Computed values

[r²SCAN] Zn5TeSe4 (I-4m2), (001) surface, ending in half a plane of Zn over Se, Zn, Se, Zn, Se, Zn and Te, from the bulk band edges: conduction band minimum below the vacuum level = 3.81 eV
[r²SCAN] Mg0.125Zn0.875TiO3 (R-3, #148), configurationally random alloy: alloy mixing energy E_mix = -0.4 meV/atom, interaction parameter of mixing Ω_mix = -0.016 eV per shared site, density ρ = 5.04 g/cm^3, excess volume relative to Vegard's law = 0.0 %